DFT results

DFT-LDA run on trigonal GeGaSbSe (P3m1) (remark: doubtful: it relaxed to a cell whose proportions differ from the given one's by over 8%) finished: minimum optical phonon frequency ω_min at the Γ point (imaginary modes negative) = 49.87 1/cm
PET-OMat-S (machine-learned potential) run on trigonal GaIn2As2Sb (P-3m1) finished: minimum optical phonon frequency ω_min at the Γ point (imaginary modes negative) = 44.52 1/cm
PET-OMat-S+D3(BJ) (machine-learned potential) run on orthorhombic PtNa2S2 (Immm) finished: minimum optical phonon frequency ω_min at the Γ point (imaginary modes negative) = 90.12 1/cm
MACE-MPA-0 (machine-learned potential) run on orthorhombic MnCuBaSe3 (Cmcm) finished: minimum optical phonon frequency ω_min at the Γ point (imaginary modes negative) = 26.15 1/cm
SevenNet-0 (machine-learned potential) run on monoclinic Cu6Ni5 (C2/m) finished: minimum optical phonon frequency ω_min at the Γ point (imaginary modes negative) = 112.8 1/cm
MACE-MPA-0 (machine-learned potential) run on monoclinic Ni5RhTi6 (C2/m) finished: minimum optical phonon frequency ω_min at the Γ point (imaginary modes negative) = 34.12 1/cm
GGA-PBEsol run on YIr2P2 (P4/nmm) finished: minimum optical phonon frequency ω_min at the Γ point (imaginary modes negative) = 68.60 1/cm
GGA-PBEsol run on hexagonal VHf6As2 (P-62m) finished: minimum optical phonon frequency ω_min at the Γ point (imaginary modes negative) = 87.53 1/cm
GGA-PBEsol run on orthorhombic Zn4Ca3 (Immm) finished: minimum optical phonon frequency ω_min at the Γ point (imaginary modes negative) = 65.91 1/cm
EAM (force field) run on orthorhombic W5Ta6Ti (Immm) finished: minimum optical phonon frequency ω_min at the Γ point (imaginary modes negative) = 74.46 1/cm
GGA-PBEsol run on tetragonal InAu4Ca5 (P4/mmm) finished: minimum optical phonon frequency ω_min at the Γ point (imaginary modes negative) = 34.77 1/cm
MACE-MPA-0 (machine-learned potential) run on tetragonal AlAgLa4 (P4/mmm) finished: minimum optical phonon frequency ω_min at the Γ point (imaginary modes negative) = 34.43 1/cm
GGA-PBEsol run on Au6Sn2Bi (C2/c) finished: minimum optical phonon frequency ω_min at the Γ point (imaginary modes negative) = 14.36 1/cm
MACE-MPA-0 (machine-learned potential) run on rhombohedral ZnCd3STe3 (R3m) finished: minimum optical phonon frequency ω_min at the Γ point (imaginary modes negative) = 24.77 1/cm
GGA-PBEsol run on tetragonal FeMnTi2 (P4/mmm) finished: minimum optical phonon frequency ω_min at the Γ point (imaginary modes negative) = 161.4 1/cm
PET-MAD-S 1.6 (machine-learned potential) run on Ca3MgAg2 (P4/mmm) finished: minimum optical phonon frequency ω_min at the Γ point (imaginary modes negative) = 61.45 1/cm